First-principles data

* bare tungsten(110), reaction MoCl5 → MoCl4* + Cl* at a full inhibitor layer of (dimethylamino)dimethyl(octyl)silane (bound by SiMe2(nOct)(NMe2) → SiC11H26N* + CH3*; 1.3 per nm²), less one molecule per cell,, 10 Pa gas pressure, 1.48 nm² cell: transition-state theory on rev-vdW-DF2//r²SCAN+rVV10 (remark: not checked against measurements; from a constrained structure, not a true saddle; other bonds change too; the inhibitors move aside, over an unknown barrier; the product can fall back, so it assumes a further step that takes 1 s; with estimated vibrations) log10 of the net rate per site in s⁻¹, ignoring competing reactions (250 °C) 2.3, log10 of the net rate per site in s⁻¹, ignoring competing reactions (400 °C) 2.0, log10 of the net rate per site in s⁻¹, ignoring competing reactions (550 °C) 1.8
* amorphous SiO2 with 4.1 OH/nm², reaction O-[C5H13O2Si]* + HfCl4 → O-HfCl3* + [C5H13O2Si]Cl at a full inhibitor layer of trimethoxy(propyl)silane (bound by Si(nPr)(OMe)3 + H* → SiC5H13O2* + CH4O; 2.8 per nm²), less one molecule per cell,, 10 Pa gas pressure, 1.45 nm² cell: transition-state theory on HSE06-D3(BJ)//r²SCAN+rVV10 (remark: not checked against measurements; an unconfirmed saddle; one patch of a glass that a learned potential made; the separated products may be too high; the slab has a lower form; with estimated vibrations) log10 of the net rate per site in s⁻¹, ignoring competing reactions (150 °C) -14.1, log10 of the net rate per site in s⁻¹, ignoring competing reactions (250 °C) -9.4, log10 of the net rate per site in s⁻¹, ignoring competing reactions (350 °C) -7.8
* a-Si3N4 slab terminated by NH2 (4.3 nm⁻²) and NH (4.3 nm⁻²), reaction [CHO2]* + MoO2Cl2 → Cl* + [CHO2]MoO2Cl at a full inhibitor layer of HCOOH (bound by HCOOH + NH2* → CHO2* + NH3; 4.3 per nm²), less one molecule per cell,, 10 Pa gas pressure, 1.16 nm² cell: transition-state theory on rev-vdW-DF2//r²SCAN+rVV10 (remark: not checked against measurements; an unconfirmed saddle; its edge-sharing tetrahedra may be unusually reactive; one patch of a glass that a learned potential made; the separated products may be too high; the slab has a lower form; with estimated vibrations) log10 of the net rate per site in s⁻¹, ignoring competing reactions (250 °C) -6.7, log10 of the net rate per site in s⁻¹, ignoring competing reactions (400 °C) -5.2, log10 of the net rate per site in s⁻¹, ignoring competing reactions (550 °C) -4.2
* amorphous HfO2 with 6.7 OH/nm², reaction O-H* + HfCp2Me2 → O-Hf(C5H5)2Me* + CH4 (HfCp2Me2 = bis(cyclopentadienyl)dimethylhafnium) at a full inhibitor layer of (dimethylamino)trimethylsilane (bound by SiMe3(NMe2) + H* → SiC3H9* + C2H7N; 2.5 per nm²), less one molecule per cell,, 10 Pa gas pressure, 1.19 nm² cell: transition-state theory on HSE06-D3(BJ)//r²SCAN+rVV10 (remark: not checked against measurements; one patch of a glass that a learned potential made; with estimated vibrations) log10 of the net rate per site in s⁻¹, ignoring competing reactions (150 °C) -3.0, log10 of the net rate per site in s⁻¹, ignoring competing reactions (250 °C) -2.6, log10 of the net rate per site in s⁻¹, ignoring competing reactions (350 °C) -2.6
* amorphous Ta2O5 with 4.7 OH per nm², reaction C5H13O3Si* + H2 → C5H14O3Si + H* at a full inhibitor layer of trimethoxy(propyl)silane (bound by Si(nPr)(OMe)3 + H* → SiC5H13O2* + CH4O; 1.6 per nm²), 1.27 nm² cell, gas at 10 Pa: transition-state theory on rev-vdW-DF2//r²SCAN+rVV10 (remark: r2SCAN+rVV10 missed its lab check on layers' densities and losses; one patch of a glass that a learned potential made; the loss may only thin the layer; the slab has a lower form; with estimated vibrations) log10 of the net rate per site in s⁻¹, ignoring competing reactions (150 °C) -23.3, log10 of the net rate per site in s⁻¹, ignoring competing reactions (250 °C) -17.0, log10 of the net rate per site in s⁻¹, ignoring competing reactions (350 °C) -12.8, log10 of the net rate per site in s⁻¹, ignoring competing reactions (450 °C) -10.3
* clean TiN(100) surface, reaction Ru(dmbd)(CO)3 → Ru(dmbd)(CO)2* + CO* (Ru(dmbd)(CO)3 = tricarbonyl(2,3-dimethylbutadiene)ruthenium) at a full inhibitor layer of trimethoxy(propyl)silane (bound by Si(nPr)(OMe)3 → SiC5H13O2* + CH3O*; 1.7 per nm²), 10 Pa gas pressure, 1.78 nm² cell: transition-state theory on optB88-vdW//r²SCAN+rVV10 (remark: not checked against measurements; an unconfirmed saddle; its electronic state is in doubt; the product can fall back, so it assumes a further step that takes 1 s; with estimated vibrations) log10 of the net rate per site in s⁻¹, ignoring competing reactions (150 °C) -17.1, log10 of the net rate per site in s⁻¹, ignoring competing reactions (250 °C) -16.9, log10 of the net rate per site in s⁻¹, ignoring competing reactions (350 °C) -16.8
* amorphous Al2O3 with 7.2 OH/nm², reaction MoCl5 → MoCl4* + Cl* at a full inhibitor layer of iodoethane (bound by EtI + H* → C2H5* + HI; 4.5 per nm²), less one molecule per cell,, 10 Pa gas pressure, 1.11 nm² cell: transition-state theory on r²SCAN+rVV10 (remark: not checked against measurements; a higher saddle may lie on the way; a product has no bond to the surface, and might desorb; a surface atom is drawn up, over an unknown barrier; an unconfirmed saddle; one patch of a glass that a learned potential made; other bonds change too; the product can fall back, so it assumes a further step that takes 1 s; the slab has a lower form; with estimated vibrations) log10 of the net rate per site in s⁻¹, ignoring competing reactions (250 °C) 1.4, log10 of the net rate per site in s⁻¹, ignoring competing reactions (400 °C) -0.1, log10 of the net rate per site in s⁻¹, ignoring competing reactions (550 °C) -2.6
* bare copper(111), reaction Hf(NMe2)4 → Hf(NMe2)3* + NMe2* (Hf(NMe2)4 = tetrakis(dimethylamido)hafnium) at a full inhibitor layer of (dimethylamino)dimethyl(octyl)silane (bound by SiMe2(nOct)(NMe2) → SiC12H28N* + ½ H2; 1.3 per nm²), 10 Pa gas pressure, 1.48 nm² cell: transition-state theory on rev-vdW-DF2//r²SCAN+rVV10 (remark: not checked against measurements; an unconfirmed saddle; the inhibitors move aside, over an unknown barrier; the product can fall back, so it assumes a further step that takes 1 s; with estimated vibrations) log10 of the net rate per site in s⁻¹, ignoring competing reactions (150 °C) -29.6, log10 of the net rate per site in s⁻¹, ignoring competing reactions (250 °C) -27.4, log10 of the net rate per site in s⁻¹, ignoring competing reactions (350 °C) -26.0
* bare ruthenium(0001), reaction Ru(dmbd)(CO)3 → Ru(dmbd)(CO)2* + CO* (Ru(dmbd)(CO)3 = tricarbonyl(2,3-dimethylbutadiene)ruthenium) at a full inhibitor layer of ethanol (bound by EtOH → C2H5O* + ½ H2; 5.7 per nm²), less one molecule per cell,, 10 Pa gas pressure, 1.57 nm² cell: transition-state theory on rev-vdW-DF2//r²SCAN+rVV10 (remark: not checked against measurements; from a constrained structure, not a true saddle; the inhibitors move aside, over an unknown barrier; the rate leaves out the wait in a deeper state, so may be far too fast; the top may be a constrained point on the way into the layer; with estimated vibrations) log10 of the net rate per site in s⁻¹, ignoring competing reactions (150 °C) -20.3, log10 of the net rate per site in s⁻¹, ignoring competing reactions (250 °C) -16.9, log10 of the net rate per site in s⁻¹, ignoring competing reactions (350 °C) -14.5
* a-WO3 surface (4.1 OH nm⁻²) representing the native oxide of tungsten, reaction [C2H3O2]* + Ru(EtCp)2 → EtCp* + [C2H3O2]Ru(EtCp) (Ru(EtCp)2 = bis(ethylcyclopentadienyl)ruthenium) at a full inhibitor layer of acetic acid (bound by AcOH + OH* → C2H3O2* + H2O; 3.4 per nm²), less one molecule per cell,, 10 Pa gas pressure, 1.46 nm² cell: transition-state theory on HSE06-D3(BJ)//r²SCAN+rVV10 (remark: not checked against measurements; a higher saddle may lie on the way; an inhibitor lifts off the surface, over an unknown barrier; from a constrained structure, not a true saddle; its electronic state is in doubt; may be too low, as electrons probably enter the slab's coarsely sampled conduction band; one patch of a glass that a learned potential made; with estimated vibrations) log10 of the net rate per site in s⁻¹, ignoring competing reactions (150 °C) -32.9, log10 of the net rate per site in s⁻¹, ignoring competing reactions (250 °C) -26.0, log10 of the net rate per site in s⁻¹, ignoring competing reactions (350 °C) -21.3